Simulation summary

r²SCAN ΔSCF on r²SCAN+rVV10 geometries predicts that a surface Mo atom (bonded to 10 Mo, and to C of the adsorbate; level with the adsorbate-free surface's top heavy atom; one of 4 alike) beside reacted CF2 (split into CF (on Mo) and F (on Mo)) on bare Mo(110) slab (coverage 0.89 per nm²) (remark: its lab check passed, but had no case like this; other products may be lower) has a core-level Mo 3d5/2 binding energy (from the Fermi level, calibrated to one measured line) of 227.74 eV, a core-level Mo 3d5/2 binding-energy shift (relative to the substrate's own line) of -0.15 eV, an initial-state part of the Mo 3d5/2 shift (relative to the substrate's own line) of -0.11 eV and a final-state (screening) part of the Mo 3d5/2 shift (relative to the substrate's own line) of -0.04 eV.
HSE06 ΔSCF on r²SCAN+rVV10 geometries gives a Mo atom (in ClMoO2; bonded to 2 O and Cl, and to 2 O of the surface) of reacted MoO2Cl2 (split into ClMoO2 (on Hf and O) and Cl (on Hf)) on bare monoclinic HfO2(001) (coverage 0.95 per nm²) (remark: its lab check passed, but had no case like this; the surface is metastable, as it has a lower form; its calibration, in a metal, may not carry over; other products may be lower; less sure, as electrons probably drifted into a level that the hole pulls down; functionals disagree widely; less sure for a transition metal in a compound) a core-level Mo 3d5/2 binding energy (from the vacuum level of the adsorbate-free surface, calibrated to one measured line) of 238.75 eV.
r²SCAN ΔSCF on r²SCAN+rVV10 geometries gives a Mo atom (bonded to 2 O and 2 Cl, and to Ge of the surface) of intact adsorbed MoO2Cl2 on bare Ge(100), with buckled dimers (p(2×2)) (coverage 0.78 per nm²) (remark: its lab check passed, but had no case like this; its calibration, in a metal, may not carry over; less sure, as electrons probably drifted into a level that the hole pulls down; less sure for a transition metal in a compound) a core-level Mo 3d5/2 binding energy (from the vacuum level of the adsorbate-free surface, calibrated to one measured line) of 235.40 eV.
LAK ΔSCF on r²SCAN geometries predicts that a Mo atom (bonded to 3 Al at 2.63 to 3.09 Å and 10 Mo at 2.68 to 3.23 Å; in the electrode's outer plane) in a stack of amorphous Al2O3 between Mo(110) electrodes (remark: atoms' shifts narrowly missed their lab check; one small model of the interface; the stack has a lower, rebuilt form) has a core-level Mo 3d5/2 binding energy (from the Fermi level, calibrated to one measured line) of 227.98 eV and a core-level Mo 3d binding-energy shift (relative to the mean line inside the electrode) of -0.15 eV.
r²SCAN ΔSCF on r²SCAN+rVV10 geometries predicts that a Mo atom (in MoO2; bonded to 2 O, and to 2 O of the surface) of the adsorbed product of the step MoO2Cl* → MoO2* + Cl* (earlier: MoO2Cl2 dissociates at its bond to Cl) on clean anatase-TiO2(101) slab (coverage 0.86 per nm²) (remark: its lab check passed, but had no case like this; its calibration, in a metal, may not carry over; the product may have lower forms; functionals disagree widely; less sure for a transition metal in a compound) has a core-level Mo 3d5/2 binding energy (from the vacuum level of the adsorbate-free surface, calibrated to one measured line) of 237.53 eV.
r²SCAN ΔSCF on r²SCAN+rVV10 geometries gives a Mo atom (in C5MoO5; bonded to 5 C, and to 2 Pt of the surface) of the adsorbed product of the step Mo(CO)6 → Mo(CO)5* + CO* on bare Pt(111) slab (coverage 0.94 per nm²) (remark: its lab check passed, but had no case like this; the program warned about the relaxation's electronic state; its calibration, in a metal, may not carry over; the product may have lower forms; less sure for a transition metal in a compound) a core-level Mo 3d5/2 binding energy (from the Fermi level, calibrated to one measured line) of 227.68 eV.
RPBE ΔSCF on r²SCAN+rVV10 geometries gives a Mo atom (bonded to 6 C, and to Si of the surface) of intact adsorbed Mo(CO)6 on Si-terminated bare CoSi2(111) surface (outermost trilayer Si-Co-Si) (coverage 0.91 per nm²) (remark: its lab check passed, but had no case like this; its calibration, in a metal, may not carry over; at best metastable, as a reacted form is lower; less sure for a transition metal in a compound) a core-level Mo 3d5/2 binding energy (from the Fermi level, calibrated to one measured line) of 228.64 eV.
RPBE ΔSCF on r²SCAN+rVV10 geometries predicts that a Mo atom (in ClMoO2; bonded to 2 O and Cl, and to Rh of the surface) of the adsorbed product of the step MoO2Cl2 → MoO2Cl* + Cl* on bare Rh(111) (coverage 1.01 per nm²) (remark: its lab check passed, but had no case like this; its calibration, in a metal, may not carry over; the product may have lower forms; less sure for a transition metal in a compound) has a core-level Mo 3d5/2 binding energy (from the Fermi level, calibrated to one measured line) of 229.42 eV.
r²SCAN ΔSCF on r²SCAN+rVV10 geometries predicts that a surface Mo atom (bonded to 3 N; 2.2 Å below the surface's top heavy atom; one of 16 alike) of clean β-Mo2N(001) surface (remark: its lab check passed, but had no case like this; its calibration, in a metal, may not carry over) has a core-level Mo 3d5/2 binding energy (from the Fermi level, calibrated to one measured line) of 228.11 eV.
HSE06 ΔSCF on r²SCAN+rVV10 geometries predicts that a Mo atom (in ClMoO2; bonded to 2 O and Cl, and to 2 N of the surface) of the adsorbed product of the step N-H* + MoO2Cl2 → N-MoO2Cl* + HCl on GaN(10-10) fully covered with Ga-NH2 and N-H groups (one NH2 per top Ga, one H per top N) (coverage 1.01 per nm²) (remark: its lab check passed, but had no case like this; its calibration, in a metal, may not carry over; the product may have lower forms; less sure, as electrons probably drifted into a level that the hole pulls down; functionals disagree widely; less sure for a transition metal in a compound) has a core-level Mo 3d5/2 binding energy (from the vacuum level of the adsorbate-free surface, calibrated to one measured line) of 236.53 eV.
r²SCAN ΔSCF gives a Mo atom (bonded to 1 O at 2.07 Å and 9 Mo at 2.57 to 3.18 Å; in the electrode's outer plane) in a stack of monoclinic HfO2(010) between Mo(110) electrodes (remark: atoms' shifts narrowly missed their lab check; one small model of the interface) a core-level Mo 3d5/2 binding energy (from the Fermi level, calibrated to one measured line) of 228.21 eV and a core-level Mo 3d binding-energy shift (relative to the mean line inside the electrode) of 0.07 eV.
PBEsol ΔSCF on r²SCAN+rVV10 geometries gives a Mo atom (in Cl3MoO; bonded to O and 3 Cl, and to 2 Ru of the surface) of the adsorbed product of the step MoOCl4 → MoOCl3* + Cl* on bare Ru(0001) slab (coverage 0.99 per nm²) (remark: its lab check passed, but had no case like this; its calibration, in a metal, may not carry over; the product may have lower forms; less sure for a transition metal in a compound) a core-level Mo 3d5/2 binding energy (from the Fermi level, calibrated to one measured line) of 228.67 eV.
PBEsol ΔSCF on r²SCAN+rVV10 geometries gives a Mo atom (in Cl2MoO; bonded to O and 2 Cl, and to 2 W of the surface) of the adsorbed product of the step MoO2Cl2 → MoOCl2* + O* on bare W(110) (coverage 0.88 per nm²) (remark: its lab check passed, but had no case like this; its calibration, in a metal, may not carry over; the product may have lower forms; less sure for a transition metal in a compound) a core-level Mo 3d5/2 binding energy (from the Fermi level, calibrated to one measured line) of 227.92 eV.